Calculated properties

1. rhombohedral Hf2CSe [R3m, #160], Mo_Hf center (site 1 of 2), 1 in 14: OFR2 (remark: doubtful: it includes the strain energy of another functional's geometry) substitution energy E_sub 2.83 eV